DFT results

With a learned potential, on a structure that the potential relaxed and DFT didn't, we obtain for Mg22 Y7 [R3m] a MLIP-relaxed volume (no DFT relaxation) of 25.09 A^3/atom, a formation energy from a machine-learning potential on its own relaxed structure without DFT relaxation of -0.032 eV/atom and a machine-learned force field energy above the hull of competing phases (MLFF-optimised geometry, not optimised by DFT) of 54 meV atom⁻¹.

Calculations on Ba2 Cd2 H1 Nd2 [I-4] with a learned potential, on a structure that the potential relaxed and DFT didn't yield a MLIP-relaxed volume (no DFT relaxation) of 31.21 A^3/atom, a formation energy from a machine-learning potential on its own relaxed structure without DFT relaxation of -0.280 eV/atom and a machine-learned force field energy above the hull of competing phases (MLFF-optimised geometry, not optimised by DFT) of 60 meV atom⁻¹.

Calculations on Ba1 Cu1 [Cmcm] with a learned potential, on a structure that the potential relaxed and DFT didn't yield a MLIP-relaxed volume (no DFT relaxation) of 31.90 A^3/atom, a formation energy from a machine-learning potential on its own relaxed structure without DFT relaxation of -0.010 eV/atom and a machine-learned force field energy above the hull of competing phases (MLFF-optimised geometry, not optimised by DFT) of 34 meV atom⁻¹.

Calculations on As6 Mg5 Rh6 [Im-3m] with a learned potential, on a structure that the potential relaxed and DFT didn't yield a MLIP-relaxed volume (no DFT relaxation) of 16.04 A^3/atom, a formation energy from a machine-learning potential on its own relaxed structure without DFT relaxation of -0.673 eV/atom and a machine-learned force field energy above the hull of competing phases (MLFF-optimised geometry, not optimised by DFT) of 40 meV atom⁻¹.

With a learned potential, on a structure that the potential relaxed and DFT didn't, we obtain for BaYZr3Ru2SnS [P4/nmm] a MLIP-relaxed volume (no DFT relaxation) of 23.53 A^3/atom, a formation energy from a machine-learning potential on its own relaxed structure without DFT relaxation of -1.040 eV/atom and a machine-learned force field energy above the hull of competing phases (MLFF-optimised geometry, not optimised by DFT) of 64 meV atom⁻¹.

Calculations on Ru1 Ta2 [I4/mmm] with a learned potential, on a structure that the potential relaxed and DFT didn't yield a MLIP-relaxed volume (no DFT relaxation) of 16.36 A^3/atom, a formation energy from a machine-learning potential on its own relaxed structure without DFT relaxation of -0.278 eV/atom and a machine-learned force field energy above the hull of competing phases (MLFF-optimised geometry, not optimised by DFT) of 52 meV atom⁻¹.

With a learned potential, on a structure that the potential relaxed and DFT didn't, we obtain for Ca10 F63 La1 Pd10 [P3] a MLIP-relaxed volume (no DFT relaxation) of 14.06 A^3/atom, a formation energy from a machine-learning potential on its own relaxed structure without DFT relaxation of -2.472 eV/atom and a machine-learned force field energy above the hull of competing phases (MLFF-optimised geometry, not optimised by DFT) of 23 meV atom⁻¹.

With a learned potential, on a structure that the potential relaxed and DFT didn't, we obtain for Nb1 O4 Ru1 [I41md] a MLIP-relaxed volume (no DFT relaxation) of 11.02 A^3/atom, a formation energy from a machine-learning potential on its own relaxed structure without DFT relaxation of -2.053 eV/atom and a machine-learned force field energy above the hull of competing phases (MLFF-optimised geometry, not optimised by DFT) of 19 meV atom⁻¹.